Calculated properties

When Ba3Ga4O9 (P-1, no. 2) is calculated with a fit to the RPA's screening (on r2SCAN's bands), the inverse range of the screening is 1.32 Å⁻¹. We ran a fit to the RPA's screening (on r2SCAN's bands) on Ho3ScO6 (R-3, no. 148) and found that its inverse range of the screening is 1.39 Å⁻¹. We ran a fit to the RPA's screening (on r2SCAN's bands) on GaGeO3 (P-31m, no. 162) and found that its inverse range of the screening is 1.38 Å⁻¹. We ran a fit to the RPA's screening (on r2SCAN's bands) on CsNaHfTe3 (Cmcm) and found that its inverse range of the screening is 1.11 Å⁻¹. We ran a fit to the RPA's screening (on r2SCAN's bands) on Ga2SnTe (I-42d, no. 122) and found that its inverse range of the screening is 1.13 Å⁻¹. When orthorhombic perovskite ErAlO3 is calculated with a fit to the RPA's screening (on r2SCAN's bands), the inverse range of the screening is 1.48 Å⁻¹. We ran a fit to the RPA's screening (on r2SCAN's bands) on Zr2(PO4)2(SO4) (Pc, no. 7) and found that its inverse range of the screening is 1.30 Å⁻¹. We ran a fit to the RPA's screening (on r2SCAN's bands) on LaAgOTe (P4/nmm, no. 129) and found that its inverse range of the screening is 1.30 Å⁻¹. When Sc2SeO6 (P2_12_12_1, no. 19) is calculated with a fit to the RPA's screening (on r2SCAN's bands), the inverse range of the screening is 1.46 Å⁻¹. When MgCdSn2P4 (I-4, no. 82) is calculated with a fit to the RPA's screening (on r2SCAN's bands), the inverse range of the screening is 1.18 Å⁻¹. When cristobalite-type BAsO4 is calculated with a fit to the RPA's screening (on r2SCAN's bands), the inverse range of the screening is 1.41 Å⁻¹. We ran a fit to the RPA's screening (on r2SCAN's bands) on chalcopyrite AgInSe2 (I-42d, no. 122) and found that its inverse range of the screening is 1.17 Å⁻¹.